Crystal, Symmetry, Functional, Remark, E_form [eV atom⁻¹]
Ca2Cu4Se3S, Cm, r²SCAN-L, doubtful: it includes the strain energy of another functional's geometry, -0.9
Pb3SnS4, C2/m, AM05, -, -0.5
ZnInGaHfN4, Pm, PBEsol, doubtful: two programs disagree under PBEsol, -0.5
Ta2VC2Si, I4mm, PBEsol, -, -0.4
AgZnGaSe3, Cm, PBEsol, -, -0.5
CsVF3, Pm-3m, PBEsol+D3(BJ)-ATM, -, -2.6
CaSnF6, P312, HSE06, doubtful: it includes the strain energy of another functional's geometry, -3.2
Mn3MoCo4, I4/mmm, MACE-MPA-0 (machine-learned potential), -, 0.0
HgZnSi2Bi4, I-4, r²SCAN+SOC, doubtful: it includes the strain energy of another functional's geometry, 0.3
CaTiN2, I-42d, r2SCAN, -, -1.6
Pb2SnSSe2, P-3m1, HSE06, -, -0.5
cesium metaniobate (CsNbO3), P4mm, PBEsol, -, -2.6